At the derived from r²SCAN, and from the RPA on the lowest face (on RPBE's orbitals, with r²SCAN's relaxation) level, B3 MgS shows a RPA Griffith toughness of 0.286 MPa √m.
According to r2SCAN meta-GGA, rhombohedral Hf2Ta2C3Cl (R3m) (ISPIN = 1) has a formation energy per atom of -0.86 eV atom⁻¹.
According to DD-RSH-CAM with spin-orbit coupling, orthorhombic AgGaTeSe (I212121) has a calculated difference between the lowest direct and fundamental band gaps (E_dir − Eg) in DD-RSH-CAM of 0.00 eV.
According to a search for surface states (r²SCAN), rhombohedral ZnGaPS (R3m) has a calculated band gap narrowing due to unoccupied surface states of 0.19 eV, a calculated energy by which filled surface states extend into the bandgap of 0.00 eV and a calculated portion of the bandgap spanned by surface states of 0.19 eV.
According to r2SCAN meta-GGA, Cu3Au-type TaIr3 has a formation energy per atom of -0.75 eV atom⁻¹.
At the HSE06 hybrid DFT level, monoclinic Cu2SnTe3 (Cc) shows a calculated band gap of 0.39 eV.
According to r2SCAN meta-GGA, interstitial C in Mo2C (Pbcn) has a C–host binding energy for a single guest atom of -1.16 eV, a volume change on inserting one C atom of 5.2 Å³ and a change in total magnetic moment of the cell on adding one C atom of 0.00 Bohr magnetons.
At the r2SCAN meta-GGA level, orthorhombic Fe4O5 (Cmcm) shows a Wulff shape flatness of 1.144.
At the r2SCAN meta-GGA level, LaUO4 (Fddd) shows an average surface energy of the equilibrium crystal shape of 0.748 J/m^2, a fractional area of the dominant set of symmetry-equivalent faces on the Wulff polyhedron of 64 %, a Wulff shape flatness of 1.15, an elongation of the Wulff shape of 1.39, a sphericity of the equilibrium crystal shape of 0.85 and an E_f of a 5 nm nanoparticle of -3.641 eV atom⁻¹.
At the r2SCAN meta-GGA level, rhombohedral In3AlO6 (R-3) shows a ρ_calc of 6.57 g/cm3, an energy relative to competing phases of 25 meV/atom and an atomisation energy per atom of 4.96 eV atom⁻¹.
At the r2SCAN meta-GGA level, the (10-13) surface of Zr2V3Ru (P63/mmc) shows an E_surf of 2.41 J/m^2.
At the r2SCAN meta-GGA level, tetragonal ZrTa2N (001) (P4/nmm) (remark: on (001), next to N and Zr) shows an activation barrier Ea for H2(ads) dissociation calculated with the r2SCAN functional of 0.65 eV, a dissociative adsorption barrier of gas-phase H2 (r2SCAN) of 0.443 eV, a r²SCAN co-adsorption energy of adjacent H2 fragments of 0.26 eV and an ETS(H2 dissociation, r²SCAN) of 0.44 eV.